La2Pd6AlB [R-3m] was studied in r²SCAN, where its electrons per atom (filled shells, Al 3p) equals 2.2, its band centre from the Fermi level (filled shells, Al 3p) equals -2.78 eV, its electrons per atom (filled shells, B 2p) equals 2.5 and its band centre from the Fermi level (filled shells, B 2p) equals -4.46 eV. Within r²SCAN, Ba2Al3O6F [P-1] is found to have an electrons per atom (filled shells, F 2p) of 5.8 and a band centre from the valence band top (filled shells, F 2p) of -2.44 eV. Within r²SCAN+U, LaZnNiFeO6 [Cm] is found to have an electrons per atom (filled shells, Ni 3d) of 8.1, a band centre from the Fermi level (filled shells, Ni 3d) of -3.56 eV, an electrons per atom (filled shells, Fe 3d) of 5.6, a band centre from the Fermi level (filled shells, Fe 3d) of -6.14 eV, an electrons per atom (filled shells, O 2p) of 5.0 and a band centre from the Fermi level (filled shells, O 2p) of -3.06 eV. In3Sn3Se8 [R-3m] was studied in r²SCAN+rVV10, where its electrons per atom (filled shells, Se 4p) equals 4.5 and its band centre from the Fermi level (filled shells, Se 4p) equals -3.07 eV. Within r²SCAN, Ca6Si3O11(OH)2 [P-1] is found to have an electrons per atom (filled shells, H 1s) of 0.3, a band centre from the valence band top (filled shells, H 1s) of -4.85 eV, an electrons per atom (filled shells, Si 3p) of 0.9, a band centre from the valence band top (filled shells, Si 3p) of -3.42 eV, an electrons per atom (filled shells, O 2p) of 5.3 and a band centre from the valence band top (filled shells, O 2p) of -1.89 eV. Within r²SCAN+rVV10, TlBiS2 [R-3m] is found to have an electrons per atom (filled shells, Tl 6s) of 1.9, a band centre from the valence band top (filled shells, Tl 6s) of -4.71 eV, an electrons per atom (filled shells, Tl 6p) of 1.0, an electrons per atom (filled shells, Bi 6s) of 2.0, a band centre from the valence band top (filled shells, Bi 6s) of -10.36 eV and an electrons per atom (filled shells, Bi 6p) of 2.2. Mn5V(PO4)6 [P1] was studied in r²SCAN+U, where its electrons per atom (filled shells, Mn 3d) equals 4.9, its band centre from the valence band top (filled shells, Mn 3d) equals -3.30 eV, its electrons per atom (filled shells, V 3d) equals 2.9, its band centre from the valence band top (filled shells, V 3d) equals -3.55 eV, its electrons per atom (filled shells, P 3p) equals 1.0 and its band centre from the valence band top (filled shells, P 3p) equals -5.92 eV. YSbTe [Pnma] was studied in r²SCAN+rVV10, where its electrons per atom (filled shells, Y 4d) equals 2.0, its electrons per atom (filled shells, Sb 5s) equals 1.7, its band centre from the valence band top (filled shells, Sb 5s) equals -9.41 eV, its electrons per atom (filled shells, Sb 5p) equals 3.4, its band centre from the valence band top (filled shells, Sb 5p) equals -3.10 eV and its electrons per atom (filled shells, Te 5s) equals 1.7.